Simulation summary

Compound  Space group  Case  Theory  Substitutional energy [eV]
delta′-dititanium nitride  -  Y_Ti center, 1-in-20 replacement  r2SCAN+D3(BJ)-ATM  1.55
SrMgPdSi₂  I4̄m2  Co_Pd center, 1-in-5 replacement  MACE-MPA-0 (machine-learned potential)  1.38